Computed values

[PET-OMAD-S (machine-learned potential)] ZrNb4 [#166]: bulk modulus = 129 GPa
[LDA] MgZn4Te3Se2 [#1]: calculated band gap = 1.14 eV